First-principles data

detailed balance with unit sticking on optB88-vdW//rev-vdW-DF2 predicts that IrF5 adsorbed on Al/Ir-terminated IrAl(110) (remark: the same calculation in rev-vdW-DF2 missed its lab check on binding energies; some starts fell apart, so it may be short-lived) has a base-10 logarithm of the desorption rate constant in s⁻¹ at 200 °C of -47.4, a base-10 logarithm of the desorption rate constant in s⁻¹ at 300 °C of -35.8 and a base-10 logarithm of the desorption rate constant in s⁻¹ at 400 °C of -27.7. ωB97M-V//ωB97X-D3(BJ) predicts that gaseous Al(SiH3)Cl2 (name: dichloro(silyl)aluminium) has a root-mean-square radius of the excess electron's orbital at the optimized anion geometry of 2.2 Å.